zincblende AlAs (F-43m), Ag interstitial, in the lowest-lying minimum on its diffusion path / PBEsol (remark: a rival form or path lies close; not checked against measurements) / elastic dipole P at charge +1, Fermi level at the valence band maximum, with P_ij = P δ_ij (positive for expansion of the host) 5.9 eV
zincblende GaP (F-43m), Mn interstitial, in the lowest-lying minimum on its diffusion path / HSE06 (remark: not checked against measurements) / elastic dipole P at charge +2, Fermi level at the valence band maximum, with P_ij = P δ_ij (positive for expansion of the host) 9.5 eV